At the DFT-PBEsol level, lithium tantalum rhodium oxide (Li₄TaRh₃O₈) (R3̄m) shows a density of 6.957 g/cm³, an avg. NN distance rNN of 2.046 Å, a cell length a of 6.000 Å, a lattice constant c of 14.82 Å and a Rh-site bond length averaged over the 6 nearest neighbours of 2.138 Å.

At the DFT-r2SCAN level, scandium lutetium yttrium oxide (ScLuY₂O₆) (I4̄2m) shows a density of 5.830 g/cm³, an avg. NN distance rNN of 2.196 Å, a cell length a of 5.849 Å, a lattice constant c of 8.220 Å and an Y-site bond length averaged over the 6 nearest neighbours of 2.179 Å.

At the DFT-PBEsol level, the Ni-In compound NiIn₂ (P3̄m1) shows a density of 8.519 g/cm³, an avg. NN distance rNN of 2.618 Å, a cell length a of 3.196 Å, a lattice constant c of 6.355 Å and an In-site bond length averaged over the 3 nearest neighbours of 2.618 Å.

In the lab, SnFeAg2S4 (I-42m) shows a density of 4.77 g/cm³ (hocartite, calculated for ideal formula, X-ray cell) and a = 5.74, c = 10.96 Å (hocartite, stannite type). According to DFT-PBEsol, hocartite (SnFeAg₂S₄) has a density of 4.904 g/cm³, an avg. NN distance rNN of 2.347 Å, a cell length a of 5.506 Å, a lattice constant c of 11.58 Å and a Fe-site bond length averaged over the 4 nearest neighbours of 2.264 Å.